{"formula": "monoclinic SrAs2P", "sg": "C2/m", "xc": "r2SCAN meta-GGA", "reflectance at 450 nm [%]": 39, "reflectance at 550 nm [%]": 38, "reflectance at 633 nm [%]": 36, "reflectance at 650 nm [%]": 36}
{"formula": "tetragonal intermetallic La2Cu4AuGa3", "sg": "P-4m2", "xc": "r2SCAN meta-GGA", "reflectance at 450 nm [%]": 52, "reflectance at 550 nm [%]": 54, "reflectance at 633 nm [%]": 66, "reflectance at 650 nm [%]": 65}
{"formula": "rhombohedral holmium indium telluride HoInTe2", "sg": "R-3m", "xc": "r2SCAN+rVV10", "reflectance at 450 nm [%]": 48, "reflectance at 550 nm [%]": 39, "reflectance at 633 nm [%]": 36, "reflectance at 650 nm [%]": 36}
{"formula": "orthorhombic intermetallic MnNi3", "sg": "Cmmm", "xc": "r2SCAN meta-GGA", "reflectance at 450 nm [%]": 56, "reflectance at 550 nm [%]": 55, "reflectance at 633 nm [%]": 58, "reflectance at 650 nm [%]": 59}
{"formula": "tetragonal intermetallic VNiGa", "sg": "I4mm", "xc": "r2SCAN meta-GGA", "reflectance at 450 nm [%]": 52, "reflectance at 550 nm [%]": 54, "reflectance at 633 nm [%]": 53, "reflectance at 650 nm [%]": 54}
{"formula": "orthorhombic yttrium nickel silicide Y4Ni3Si", "sg": "Pmm2", "xc": "r2SCAN meta-GGA", "reflectance at 450 nm [%]": 50, "reflectance at 550 nm [%]": 59, "reflectance at 633 nm [%]": 58, "reflectance at 650 nm [%]": 59}
{"formula": "CaPd4ZnAl2", "sg": "R-3m", "xc": "r2SCAN meta-GGA", "reflectance at 450 nm [%]": 50, "reflectance at 550 nm [%]": 63, "reflectance at 633 nm [%]": 68, "reflectance at 650 nm [%]": 69}
{"formula": "tetragonal intermetallic BaCoZnGa2", "sg": "P4/mmm", "xc": "r2SCAN meta-GGA", "reflectance at 450 nm [%]": 52, "reflectance at 550 nm [%]": 53, "reflectance at 633 nm [%]": 52, "reflectance at 650 nm [%]": 52}
{"formula": "CaPd2Al2", "sg": "I4/mmm", "xc": "r2SCAN meta-GGA", "reflectance at 450 nm [%]": 64, "reflectance at 550 nm [%]": 83, "reflectance at 633 nm [%]": 85, "reflectance at 650 nm [%]": 85}
{"formula": "HfMn2", "sg": "R-3m", "xc": "r2SCAN meta-GGA", "reflectance at 450 nm [%]": 53, "reflectance at 550 nm [%]": 54, "reflectance at 633 nm [%]": 55, "reflectance at 650 nm [%]": 55}
{"formula": "tetragonal intermetallic Ca4ScGa5", "sg": "P4/mmm", "xc": "r2SCAN meta-GGA", "reflectance at 450 nm [%]": 53, "reflectance at 550 nm [%]": 59, "reflectance at 633 nm [%]": 59, "reflectance at 650 nm [%]": 59}
{"formula": "tetragonal samarium rhenium silicide SmRe4Si2", "sg": "P42/mnm", "xc": "r2SCAN meta-GGA", "reflectance at 450 nm [%]": 53, "reflectance at 550 nm [%]": 49, "reflectance at 633 nm [%]": 49, "reflectance at 650 nm [%]": 49}